DFT results

At the HSE06+D3(BJ) level, Sb_S (site 3 of 4) in ordered PtSSe0.75Te0.25 (Pm) (1 in 8) shows a substitution energy of 0.32 eV.
At the GGA-PBEsol level, AuSnSb (Pbca) shows a volume of 24.7 Å³/atom.
According to r²SCAN, the (100) surface of InBi3Te4 (I4/mmm) (16.0 Å film) has a work function of 3.91 eV.
At the WC level, V_Al (q = 0) in Pt5AlSn (P4/mmm) (28-atom cell) shows a density of states within about 0.4 eV of the Fermi level of 0.709 states/eV per atom.
At the r²SCAN level, Sc substituting for Mg in CsK3Mg2Pb2 (Pm) (1 in 8) shows a lattice constant a of 7.131 Å, a lattice constant b of 6.625 Å, a lattice constant c of 7.467 Å, a mean distance from the doped site to its 2 nearest neighbours of 2.864 Å and a change in volume per atom of 0.815 %.
At the r²SCANh level, Ga4AlBP6 (P3m1) shows a calculated widest gap near the Fermi level of 1.517 eV and a calculated gap between filled and empty levels of 1.517 eV.
According to OFR2, V6AlSn (Pm-3) has a magnetic moment of 0.28 μB/atom.
According to HISS, FePt3Cu4 (P-1) has a calculated band gap of 0.00 eV.
At the HSE level, MnFe5Ni4(110) surface (P4mm) (3.4 Å film) shows a largest spin moment on one atom of 4.214 μB.
At the r²SCAN+SOC level, In_Ag in CaPt4Ag (F-43m) (1 in 8) (remark: doubtful) shows a density of states within about 0.4 eV of the Fermi level of 0.500 states/eV per atom.
According to r²SCAN+rVV10, a freestanding sheet of GeSeTe (P3m1) (3 layers) (remark: doubtful) has a work function of 5.33 eV.
According to GGA-PBEsol, SrSb2O6 (C2/m) has an electron effective mass of 0.39 m_e.